Calculated properties

triclinic C4N5Te3 [P-1]; rVV10; average DOS within approximately ±0.4 eV of the Fermi level 0.205 states/eV per atom
orthorhombic Mn5Co6Ge [Immm], ε_[001] = -1%, uniaxial; GGA-PBEsol; average DOS within approximately ±0.4 eV of the Fermi level 0.653 states/eV per atom; spin polarisation of the electronic states near the Fermi level 76.42 %; largest atomic spin magnetic moment 2.785 Bohr magnetons; energy difference ΔE with respect to the unstrained lattice 1.080 meV per atom; σ (uniaxial, tension positive) -3.125 GPa
Ta2Ni5Pd5 [Pmmm], -3% uniaxial strain along [010]; r²SCAN; average DOS within approximately ±0.4 eV of the Fermi level 0.737 states/eV per atom; energy difference ΔE with respect to the unstrained lattice 6.579 meV per atom; σ (uniaxial, tension positive) -5.030 GPa
ZrCoGe [Pnma]; GGA-PBEsol; average DOS within approximately ±0.4 eV of the Fermi level 0.722 states/eV per atom